{"compound": "HfZrS2Te2", "system": "sheet, +1% uniaxial strain in its plane, at right angles to a shortest lattice vector", "method": "PBEsol", "E_vac − E_F [eV]": 5.07}
{"compound": "TaNbGaC", "space_group": "Pm", "method": "PBEsol", "enthalpy of formation [eV per atom]": -0.60}
{"compound": "SrMg3PbN4", "space_group": "P1, No. 1", "system": "P1 order with 46% unlike pairs", "method": "PET-MAD-S 1.6+D3(BJ) (machine-learned potential)", "cell volume per atom [Å³/atom]": 14.6}
{"compound": "Hf4NbS8Te2", "space_group": "P3m1", "method": "HSE06", "remark": "doubtful: it includes the strain energy of another functional's geometry", "enthalpy of formation [eV per atom]": -1.45}
{"compound": "Mn2CoNi3", "space_group": "Cmmm, No. 65", "method": "optB88-vdW", "net magnetization [Bohr magnetons per atom]": 1.34}
{"compound": "NbGeW2Si2", "space_group": "Amm2", "method": "r2SCAN", "calculated energy gap [eV]": 0.00}
{"compound": "Cu2InAlSe4", "space_group": "Aem2, No. 39", "method": "r2SCANh", "calculated lowest direct bandgap [eV]": 0.616}
{"compound": "C10H14O4Pt", "space_group": "P-1, No. 2", "method": "rVV10", "minimum optical phonon frequency ω_min at the Γ point (imaginary modes negative) [cm-1]": 60.52}
{"compound": "TiBi2RuO6", "space_group": "R3, No. 146", "method": "optPBE-vdW", "enthalpy of formation [eV per atom]": -1.75}
{"compound": "TlSbF6", "space_group": "R-3, No. 148", "method": "MS1", "effective mass of electrons [mₑ]": 1.00}
{"compound": "EuRh2", "space_group": "Fd-3m", "system": "-3.6% biaxial strain in the (001) plane", "method": "r2SCAN", "density of states N(E) averaged over approximately E_F ± 0.2 eV [states/eV per atom]": 2.205, "spin polarisation in the vicinity of the Fermi level [%]": 78.05, "maximum spin magnetic moment on a single atom [μB]": 6.422, "E_strained − E_unstrained [meV/atom]": 27.88, "average in-plane normal stress (+ tensile, − compressive) [GPa]": -7.157}
{"compound": "FePO4", "space_group": "I4_1/a, No. 88", "system": "at 6 GPa", "method": "r2SCAN+rVV10", "net magnetization [Bohr magnetons per atom]": 0.83}